First-principles data

SrCuTeF in P4/nmm, +2.4% uniaxial strain along [100] by rev-vdW-DF2 -> volume 21.0 Å³/atom
silicon(IV) oxide (SiO2) in I-42d, +2% [110] uniaxial strain by r2SCAN+D3(BJ) -> frequency of the lowest Γ-point optical mode (negative values denote imaginary frequencies) 142.5 cm-1, average high-frequency dielectric constant 2.161, orientationally averaged refractive index in the long-wavelength limit 1.470 [measured: unstrained SiO2 (amorphous): electronic permittivity 2.13 (293 K, square of refractive index); unstrained SiO2 (low-temperature quartz, P3121): refractive index 1.547 (at 589 nm, mean index)]
F2 Ni1 O2 in P-1, -1.2% [010] uniaxial strain by r2SCAN+rVV10 -> ΔE vs. the undeformed cell 0.418 meV/atom, applied uniaxial stress (σ > 0 for tension) -1.042 GPa
Ga1 Sc3 in Pm-3m by GGA-PBEsol -> θ_D from the mean sound velocity 378.1 K